{"compound": "amorphous In-Ga mixed oxide with a molar In-to-Ga ratio of 1:2", "system": "O atom (bonded to 2 In and 2 Ga; 3.03 Å from the defect) at interstitial H (charge -1; as H on metal; nearest metals Ga at 1.6 Å, In at 2.1 Å, Ga at 2.8 Å, Ga at 2.8 Å and Ga at 2.8 Å)", "method": "HSE06 on r2SCAN geometries", "remark": "such values missed their lab check; a learned potential made the glass; usually not the lowest form at this charge", "quadrupole coupling C_Q of ¹⁷O [MHz]": -1.42}
{"compound": "amorphous In-Ga mixed oxide with a molar In-to-Ga ratio of 1:5", "system": "O atom (bonded to 2 In and 1 Ga; to 3 In and 1 Ga without the defect; 3.63 Å from the defect) at interstitial H (charge +1; as a hydroxyl; nearest metals Ga at 2.3 Å, In at 2.6 Å, Ga at 2.7 Å, In at 2.9 Å and In at 2.9 Å)", "method": "LAK on r2SCAN geometries", "remark": "such values missed their lab check; a learned potential made the glass", "quadrupole coupling C_Q of ¹⁷O [MHz]": 4.59}
{"compound": "single Mg adatom on bare rutile TiO2(110)", "system": "prior to any reaction with the substrate", "method": "HSE06+D3(BJ)//r2SCAN+rVV10", "remark": "the same calculation in r2SCAN+rVV10 missed its lab check; the program warned about an electronic state; depends on the slab's thickness", "binding energy against the free atom (positive if bound) [eV]": 1.80}
{"compound": "monoclinic Ga2O3", "system": "chlorine dopant on an oxygen site neighboring an iron dopant on a gallium site, charge +1, spin 5/2, on the O site with 3 Ga at a mean 1.91 Å and the Ga site with 6 O at a mean 2.00 Å, about C1 symmetry, nucleus: O with 3 Ga at 1.87 to 2.13 Å and 1 Fe at 1.94 Å, 1.94 Å from the atom with the most spin", "method": "r2SCAN on HSE06 geometries", "quadrupole coupling eQVzz/h of ¹⁷O [MHz]": -2.26, "net spin on the atom (in its Voronoi cell) [electrons]": 0.150}